r2SCAN meta-GGA predicts that an O atom (bonded to 1 In, 1 Ga and 1 Zn; 2.29 Å from the defect) at interstitial H (charge -1; as a hydroxyl; nearest metals Ga at 2.4 Å, Ga at 2.5 Å, Zn at 2.5 Å, Ga at 2.8 Å and In at 2.8 Å) in a-InGaZnO4 model prepared by cooling at 3 K/ps (remark: such values missed their lab check; a learned potential made the glass; the structure isn't a minimum in HSE06; metals trap two of the electrons, and in HSE06 such forms are almost never as stable as charge +1; includes a lasting rearrangement of the glass) has a quadrupole coupling C_Q of ¹⁷O of 5.83 MHz and a field-gradient asymmetry η of 0.10.